| Crystal | Space group | System | Method | Result |
|---|---|---|---|---|
| TiPd₃ intermetallic | Pmmn | +3% equibiaxial strain in (001), other strain components zero | r2SCAN | calculated VBM–CBM gap 0.0 eV |
| Cu2ZrTe3 | P21/m | - | HSE06+D3(BJ) | formation energy per atom -0.6 eV/atom |
| Nb₃WMo₃ intermetallic | Fmm2 | -2.25% [010] uniaxial strain | r2SCAN | calculated VBM–CBM gap 0.0 eV |
| H₃Se₂ | P1 | - | rev-vdW-DF2 | electron effective mass 0.46 m0 |